Calculations on the (010) surface plane of SnGe3 (Imm2, orthorhombic) (H-passivated thin film, t = 20.5 Å) with DFT (LDA) yield a vacuum work function of 4.29 eV.
With EAM (force field), we obtain for ZrAuCu (P-6m2) an isotropic shear modulus μ (Hill approximation) of 24.92 GPa, a Young's modulus (Voigt–Reuss–Hill average) of 69.91 GPa, an elastic stiffness constant C11 of 151.8 GPa, an elastic stiffness constant C12 of 108.0 GPa, an elastic stiffness constant C13 of 89.68 GPa and an elastic stiffness constant C33 of 204.4 GPa.
With r²SCAN+rVV10, we obtain for Co3PdNi2 (P3m1, trigonal) (remark: doubtful: it includes the strain energy of another functional's geometry) a ΔHf of 0.07 eV/atom.
With r²SCAN+D3(BJ), we obtain for Sn substituting for In (site 2 of 3) in YSc3In3N7 (Cm) (1 in 9) a ΔE_sub of 1.30 eV.
Calculations on a v_{As}[0] center in Cu5SnAs (P4/mmm, tetragonal) (cell size N_atoms = 28) with TM yield an electronic density of states near the Fermi level (within about 0.4 eV) of 0.293 states/eV per atom.
With DFT-r2SCAN, we obtain for a Se_{i}[0] center in Zn6S4SeTe (Cm, monoclinic) (cell size N_atoms = 36) a max. displacement of host atoms of 1.167 Å.
With DFT-HSE06, we obtain for the (110) surface plane of MnFeCoPd (P4mm, tetragonal) (thickness t = 5.8 Å) (remark: doubtful: the cells may be in different spin or electronic states, so their differences needn't come from the stated change) a magnetic moment per atom of 2.40 μB/atom.
Calculations on a Pb_{Ga} center in In2GaP2Sb (Imm2, orthorhombic) (1/5 substitution) with DFT-r2SCAN yield a unit-cell parameter a of 4.265 Å, a unit-cell parameter b of 12.74 Å, a unit-cell parameter c of 6.047 Å, a ⟨dNN⟩ (dopant site, 4-fold coordination) of 2.798 Å and a ΔV_atom/V_atom of 2.994 %.
Calculations on a neutral N vacancy (next to 1 Al and 3 Ga) in Ga4Al3N3P4 (Cm) (42-atom cell, from the pure elements) with r²SCAN+D4 (remark: doubtful: it includes the strain energy of another functional's geometry) yield a defect formation energy of 3.27 eV.
With HSEsol, we obtain for the (11-20) surface plane of CuAlSe2 (R3m, rhombohedral) (thickness t = 7.9 Å) a calculated minimum direct band gap of 2.302 eV. Experimentally, bulk CuAlSe2 (I-42d) has a band gap of 2.72 eV (298 K, direct).
With MS-PBEl, we obtain for a neutral Si-on-Au antisite (next to 3 Au) in Ba2Au3Si (Pmm2) (24-atom cell, from the pure elements) (remark: doubtful: it includes the strain energy of another functional's geometry) a defect formation energy of 0.53 eV.
With DFT-PBEsol, we obtain for a (0001) film of MgGa2 (about 10 Å thick, with In for the outermost Ga) (remark: doubtful) an electronic density of states near the Fermi level (within about 0.2 eV) of 0.482 states/eV per atom.